formula & symmetry & method & remark & formation energy [eV per atom] & observed \\
\hline
Cu$_{2}$S$_{3}$SiTeZn & Cm & PET-OMat-S (machine-learned potential) & - & -0.43 & - \\
Ba2InRh3O8 & R3m & DFT (PBEsol) & - & -1.48 & - \\
Zr4CoAg & P4/mmm & SevenNet-l3i5 (machine-learned potential) & - & -0.15 & - \\
Ge$_{2}$HfO$_{4}$ & P4$_{2}$/mbc & DFT (PBEsol) & - & -2.13 & - \\
Al$_{3}$CuRu$_{2}$ & P4/mmm & MS2 & doubtful: it includes the strain energy of another functional's geometry & -0.59 & - \\
AgBaN$_{2}$ & P4/mmm & WC & - & 0.33 & - \\
Br$_{2}$ClILi$_{4}$ & I-4 & r²SCAN+D3(BJ)-ATM & - & -1.85 & - \\
Ge$_{6}$TaZr$_{2}$ & C222 & vdW-DF3-opt1 & - & -0.48 & - \\
CHfOZr & R3m & r2SCAN meta-GGA & - & -1.94 & - \\
C$_{2}$Ga$_{2}$TaTi$_{3}$ & P3m1 & OFR2 & - & -0.82 & - \\
AlCa$_{2}$Zn$_{2}$ & Immm & DFT-LDA & doubtful: it includes the strain energy of another functional's geometry & -0.31 & - \\
Br$_{4}$CsI$_{2}$KTe & I-4m2 & PET-OMAD-S+D3(BJ) (machine-learned potential) & - & -1.26 & - \\
Ca$_{2}$SrZn$_{2}$ & Cmmm & SOGGA & - & -0.13 & - \\
Cd$_{3}$Ge$_{3}$S$_{2}$Se$_{2}$Te$_{2}$ & Cm & optB88-vdW & - & -0.42 & - \\
MgTaZn$_{2}$ & Fm-3m & DFT (PBEsol) & - & 0.22 & - \\
fluorite CdF2 & Fm-3m & optB88-vdW & - & -2.41 & formation enthalpy -700.4 kJ/mol (C1 (fluorite), 298.15 K) \\
GeNb$_{2}$Sc$_{2}$Sn & Imma & DFT (PBEsol) & - & -0.56 & - \\
BeCd$_{4}$Se$_{3}$Te$_{2}$ & Imm2 & DFT-LDA & - & -0.44 & - \\
Mg3S2Se & Immm & RPA@r²SCAN & - & -1.71 & - \\
Br$_{5}$Ge$_{4}$I$_{3}$ & Cm & rVV10 & - & -0.82 & - \\
Co$_{2}$GaGeSr$_{2}$ & P4mm & optB86b-vdW & - & -0.33 & - \\
CdMnSe$_{2}$ & Pmm2 & r²SCAN+rVV10 & not the ground state & -0.80 & - \\
Ag$_{2}$Ca$_{3}$Zn & P4/mmm & BLYP & - & -0.42 & - \\
HgInPTe & R3m & DFT (PBEsol) & - & -0.13 & - \\